compound; space group; case; method; result; experiment
LiO₄I; I4₁/a, tetragonal; 2D slab, 2 layers; PBE+D3(BJ); "mean distance to the nearest neighbour 1.843 Å; height between the outermost atoms 4.987 Å; mean spacing of the layers 2.987 Å"; -
TiO₂-B; -; (100) slab, 11.8 Å film; PBE; ionization potential 7.51 eV; TiO2 (anatase, I41/amd): ionisation energy = 7.3 eV (valence band maximum relative to vacuum)